At the r²SCAN level, Sc5Zr3N8 (scandium zirconium nitride) (space group R-3m) shows a ρ_ph(300 K) along the best-conducting direction (r2SCAN, SOC-corrected where applicable) of 11.73 μΩ·cm.
At the r²SCAN level, Pd5InTe (palladium indium telluride) (space group P4/mmm) shows a formation enthalpy of -0.4 eV atom⁻¹.
According to r²SCAN, a (100) slab of Y-Ni-In compound Y2Ni2In (space group P4/mbm) (no spin) has an E_vac − E_F of 3.0 eV.
According to r²SCAN, the Tc-Co-Sn compound Tc2CoSn3 (space group Cmmm) has a V/N of 19 Å3/atom.
According to HSE06, antifluorite Mg2Si has a lattice contribution to the thermal conductivity at 300 K, maximum over all directions (Boltzmann transport, HSE06) of 11.63 W/m-K.
According to r²SCAN, Sr2CaO3 (strontium calcium oxide) (space group P-3m1) has a theoretical band gap of 3.9 eV.
At the r²SCAN level, a (010) slab of Ca-Ni-In compound CaNiIn3 (space group Pnma) (no spin) shows an E_vac − E_F of 3.9 eV.
At the r²SCAN level, the (11-20) surface of Zr5CuBi3 (space group P63/mcm) shows a surface energy γ of 1.2 J/m2.